MoNiB2 in #62 was studied in SevenNet-l3i5 (machine-learned potential) (remark: doubtful: it relaxed to a cell whose proportions differ from the given one's by over 8%), where its Hill shear modulus equals 76.63 GPa, its aggregate Young's modulus Y (VRH) equals 212.0 GPa, its Hill-averaged Poisson ratio equals 0.383, its polycrystalline longitudinal sound velocity equals 7.205 km s⁻¹, its speed of sound (shear waves, polycrystal) equals 3.136 km s⁻¹ and its θ_D from the mean sound velocity equals 499.8 K.
InSe2 in #1 was studied in hybrid DFT (HSE06), where its B_0 equals 12 GPa.
NdAs2O4Cl in P4/mmm was studied in DFT-PBEsol, where its heat of formation equals -1.78 eV/atom.
Within PET-OMat-S (machine-learned potential), ReWCr10 in P-1 (+3% biaxial strain in the (001) plane) is found to have an elastic strain energy of 28.89 meV per atom and a mean biaxial stress (tension positive) of 12.07 GPa.
Within DFT (r2SCAN), Mg3Cd4Se7 in #160 (at the lattice parameters of Mg3Zn4Se7) is found to have an electron band mass of 0.18 m_0.
Ta3Nb2Al6 in Cmmm was studied in PET-OMAD-S (machine-learned potential) (remark: without LO-TO splitting), where its highest Γ-point phonon frequency equals 442 cm-1.
Within PBEsol+DMFT, IrCo6Ni5 in #65 (ε_[001] = +3%, uniaxial) is found to have a maximum long-time d-shell magnetic moment in the paramagnetic phase of 1.143 μB, a largest unscreened (instantaneous) d-shell local moment of 1.723 μB and a quasiparticle mass enhancement of 2.741.
Within PET-MAD-S 1.6 (machine-learned potential), B2PAs in I-42d (+0.8% uniaxial strain along [001]) is found to have a volume per atom of 12.7 Å3/atom.
Co4AgNiAl2 in Cmmm was studied in MACE-MPA-0 (machine-learned potential), where its Hill shear modulus equals 54.99 GPa, its aggregate Young's modulus Y (VRH) equals 147.1 GPa, its Hill-averaged Poisson ratio equals 0.338, its polycrystalline longitudinal sound velocity equals 5.421 km s⁻¹, its speed of sound (shear waves, polycrystal) equals 2.685 km s⁻¹ and its θ_D from the mean sound velocity equals 387.5 K.
Ba2PtO2F2 in #139 (-2.4% (110) biaxial strain) was studied in DFT (LDA), where its electronic density of states near the Fermi level (within about 0.2 eV) equals 0.461 states/eV per atom.
PtZrSnSe6 in P-31c was studied in PET-MAD-S 1.6 (machine-learned potential) (remark: doubtful: it includes the strain energy of another functional's geometry), where its energy difference ΔE with respect to the P312 ordered configuration equals -2.509 meV per atom.
Fe3Co2Ni5 in #156 was studied in EAM (force field), where its B_0 equals 151 GPa.